First-principles data

crystal; symmetry; theory; calculated direct QP gap (G₀W₀+SOC) [eV]; calculated minimum direct gap minus fundamental gap from G0W0 with spin-orbit coupling [eV]
Ga3Si2HSe3; P-3m1; G0W0 from r²SCAN (with r²SCAN's spin-orbit coupling added); 2.37; 0.00
KZn₄Sb₃O₁₂; #146; G0W0 from r²SCAN (with r²SCAN's spin-orbit coupling added); 4.49; 0.21
orthorhombic TlI; -; G0W0 from r²SCAN (with r²SCAN's spin-orbit coupling added); 2.90; 0.08
NaSbP2S6; P21; G0W0 from r²SCAN (with r²SCAN's spin-orbit coupling added); 3.53; 0.12
LiSb3O4I2; P1; G0W0 from r²SCAN (with r²SCAN's spin-orbit coupling added); 3.22; 0.07
LiSeH; #76; G0W0 from r²SCAN (with r²SCAN's spin-orbit coupling added); 5.22; 0.00
Li₃BiTe₃; #161; G0W0 from r²SCAN (with r²SCAN's spin-orbit coupling added); 2.46; 0.34
Pb(IO₃)F; #29; G0W0 from r²SCAN (with r²SCAN's spin-orbit coupling added); 4.98; 0.03
CsTl₃I₄; #65; G0W0 from r²SCAN (with r²SCAN's spin-orbit coupling added); 3.50; 0.02
Li₂SnGeS₄; #8; G0W0 from r²SCAN (with r²SCAN's spin-orbit coupling added); 3.13; 0.08
V₂O₅; #33; G0W0 from r²SCAN; 2.97; 0.11
PtF4; Fdd2; G0W0 from r²SCAN (with r²SCAN's spin-orbit coupling added); 4.08; 0.02
K₂GaAlTe₄; #121; G0W0 from r²SCAN (with r²SCAN's spin-orbit coupling added); 3.14; 0.48
TlF; P4/nmm; G0W0 from r²SCAN (with r²SCAN's spin-orbit coupling added); 4.57; 0.04
BaPb₄S₅; #87; G0W0 from r²SCAN (with r²SCAN's spin-orbit coupling added); 1.54; 0.03
Ba2PI; R-3m; G0W0 from r²SCAN (with r²SCAN's spin-orbit coupling added); 2.33; 0.00
LiBeP; #216; G0W0 from r²SCAN; 3.99; 1.83
KNaTe; #62; G0W0 from r²SCAN (with r²SCAN's spin-orbit coupling added); 3.71; 0.00
SbTeI; #12; G0W0 from r²SCAN (with r²SCAN's spin-orbit coupling added); 1.60; 0.32
PbB₄O₇; #31; G0W0 from r²SCAN (with r²SCAN's spin-orbit coupling added); 6.72; 0.59
HfGeTe4; Cmc21; G0W0 from r²SCAN (with r²SCAN's spin-orbit coupling added); 0.82; 0.08
Tl₃SbO₄; #173; G0W0 from r²SCAN (with r²SCAN's spin-orbit coupling added); 4.13; 0.21
CsAgS; #63; G0W0 from r²SCAN (with r²SCAN's spin-orbit coupling added); 3.81; 0.31
Ra₂ScAsO₆; #225; G0W0 from r²SCAN (with r²SCAN's spin-orbit coupling added); 4.83; 0.02
K₂SiTe₃; #2; G0W0 from r²SCAN (with r²SCAN's spin-orbit coupling added); 2.75; 0.12
rhombohedral CsPbF₃; -; G0W0 from r²SCAN (with r²SCAN's spin-orbit coupling added); 5.32; 0.02
MgAl2Se4; R-3m; G0W0 from r²SCAN (with r²SCAN's spin-orbit coupling added); 2.75; 0.00
CaHCl; P-6m2; G0W0 from r²SCAN; 7.27; 1.06
CsLi(NH₂)₂; #180; G0W0 from r²SCAN (with r²SCAN's spin-orbit coupling added); 5.27; 0.05
MgIn₂SnP₄; #121; G0W0 from r²SCAN (with r²SCAN's spin-orbit coupling added); 1.88; 0.00
BaHg₂O₂; #63; G0W0 from r²SCAN (with r²SCAN's spin-orbit coupling added); 3.18; 0.26
ordered Ba₀.₅Ca₀.₅Te; #166; G0W0 from r²SCAN (with r²SCAN's spin-orbit coupling added); 3.58; 0.88